Calculations on C2H2* dissociation to 2 CH* on Ir(100) with RPBE//rev-vdW-DF2 (remark: not checked against measurements) yield a surface reaction energy ΔE, each adsorbate in its own cell of -0.44 eV.